## Y<sub>4</sub>SbSe<sub>2</sub> in Cmcm
r2SCAN+rVV10 results
C<sub>abs</sub>/V of a small sphere in water (400–700 nm): 23 μm²/μm³
C<sub>abs</sub>/V of a small sphere in water (700–1350 nm): 9.2 μm²/μm³

## Co<sub>3</sub>Ga<sub>3</sub>Ge in R-3m
DFT (r2SCAN) results
C<sub>abs</sub>/V of a small sphere in water (400–700 nm): 22 μm²/μm³
C<sub>abs</sub>/V of a small sphere in water (700–1350 nm): 7.5 μm²/μm³

## SrPdZn<sub>3</sub> in Cmcm
DFT (r2SCAN) results
C<sub>abs</sub>/V of a small sphere in water (400–700 nm): 25 μm²/μm³
C<sub>abs</sub>/V of a small sphere in water (700–1350 nm): 3.4 μm²/μm³

## CaSc5In6 in Immm
DFT (r2SCAN) results
C<sub>abs</sub>/V of a small sphere in water (400–700 nm): 15 μm²/μm³
C<sub>abs</sub>/V of a small sphere in water (700–1350 nm): 4.6 μm²/μm³

## NiRuP4 in P2/m
DFT (r2SCAN) results
C<sub>abs</sub>/V of a small sphere in water (400–700 nm): 7.4 μm²/μm³
C<sub>abs</sub>/V of a small sphere in water (700–1350 nm): 3.5 μm²/μm³

## WSb<sub>2</sub>S in C2/m
DFT (r2SCAN) results
C<sub>abs</sub>/V of a small sphere in water (400–700 nm): 11 μm²/μm³
C<sub>abs</sub>/V of a small sphere in water (700–1350 nm): 3.4 μm²/μm³

## CaMnBi<sub>2</sub> in P4/nmm
r2SCAN+rVV10 results
C<sub>abs</sub>/V of a small sphere in water (400–700 nm): 15 μm²/μm³
C<sub>abs</sub>/V of a small sphere in water (700–1350 nm): 8.7 μm²/μm³

## Pd<sub>3</sub>AgS in Pma2
DFT (r2SCAN) results
C<sub>abs</sub>/V of a small sphere in water (400–700 nm): 21 μm²/μm³
C<sub>abs</sub>/V of a small sphere in water (700–1350 nm): 7.4 μm²/μm³

## Pt<sub>5</sub>AlSn in P4/mmm
DFT (r2SCAN) results
C<sub>abs</sub>/V of a small sphere in water (400–700 nm): 11 μm²/μm³
C<sub>abs</sub>/V of a small sphere in water (700–1350 nm): 2.9 μm²/μm³

## La5Cu2Au5 in C2/m
DFT (r2SCAN) results
C<sub>abs</sub>/V of a small sphere in water (400–700 nm): 29 μm²/μm³
C<sub>abs</sub>/V of a small sphere in water (700–1350 nm): 4.8 μm²/μm³

## Zr<sub>6</sub>PdC<sub>4</sub> in Cmcm
DFT (r2SCAN) results
C<sub>abs</sub>/V of a small sphere in water (400–700 nm): 16 μm²/μm³
C<sub>abs</sub>/V of a small sphere in water (700–1350 nm): 6.8 μm²/μm³

## Pd<sub>2</sub>Te<sub>3</sub> in R-3m
r2SCAN+rVV10 results
C<sub>abs</sub>/V of a small sphere in water (400–700 nm): 16 μm²/μm³
C<sub>abs</sub>/V of a small sphere in water (700–1350 nm): 2.3 μm²/μm³

## Ni<sub>4</sub>ZnAl<sub>3</sub> in P4/mmm
DFT (r2SCAN) results
C<sub>abs</sub>/V of a small sphere in water (400–700 nm): 23 μm²/μm³
C<sub>abs</sub>/V of a small sphere in water (700–1350 nm): 7.3 μm²/μm³

## Pd<sub>7</sub>InGe<sub>2</sub> in I4/mmm
DFT (r2SCAN) results
C<sub>abs</sub>/V of a small sphere in water (400–700 nm): 20 μm²/μm³
C<sub>abs</sub>/V of a small sphere in water (700–1350 nm): 4.9 μm²/μm³

## Mn<sub>9</sub>Co<sub>7</sub> in Pm-3m
DFT (r2SCAN) results
C<sub>abs</sub>/V of a small sphere in water (400–700 nm): 10 μm²/μm³
C<sub>abs</sub>/V of a small sphere in water (700–1350 nm): 5.5 μm²/μm³

## CoIr3 in Pm-3m
DFT (r2SCAN) results
C<sub>abs</sub>/V of a small sphere in water (400–700 nm): 7.3 μm²/μm³
C<sub>abs</sub>/V of a small sphere in water (700–1350 nm): 1.7 μm²/μm³